Calculated properties

With LAK on r2SCAN geometries, we obtain for an O atom (bonded to 1 In, 1 Ga and 1 Zn; 3.88 Å from the defect) at an O vacancy holding one H (charge +1; as H on metal; the missing O was bonded to 3 In; nearest metals In at 1.9 Å, In at 2.2 Å, In at 2.3 Å, Ga at 2.9 Å and Ga at 3.5 Å) in a-InGaZnO₄ model prepared by cooling at 3 K/ps (remark: such values missed their lab check; a learned potential made the glass) a C_Q(¹⁷O) of -4.55 MHz.